Calculated properties

(010) MnZnF4 surface [P2_1/c], 7.2 Å film by DFT (r2SCAN) (remark: not the ground state) => largest single-site spin moment (m_max) 4.622 μ_B
Mg2SiO4 [P-3m1], point defect Ga_Mg (site 1 of 2), 1 in 12 by DFT-PBEsol => substitutional energy 4.38 eV
ordered InAs0.6Sb0.4 [C2/m], neutral point defect H_i, 30-atom cell by MVS => near-Fermi-level density of states (DOS, window half-width ≈ 0.4 eV) 0.386 states/eV per atom
(100) Sr2Cu2CoO2S2 surface [I4/mmm], 3.8 Å film by HSE12 => calculated band gap Eg 0.00 eV